Task: estimate the r²SCAN result for an O atom (bonded to 1 In, 1 Ga and 1 Zn; 3.09 Å from the defect) at interstitial H (charge +1; as a hydroxyl; nearest metals In at 2.4 Å, In at 2.7 Å, Zn at 2.8 Å, Ga at 2.8 Å and In at 2.9 Å) in amorphous InGaZnO4 (remark: such values missed their lab check; a learned potential made the glass).
Answer: electric quadrupole coupling constant C_Q of the O-17 nucleus 5.09 MHz and asymmetry parameter of the nuclear quadrupole interaction 0.24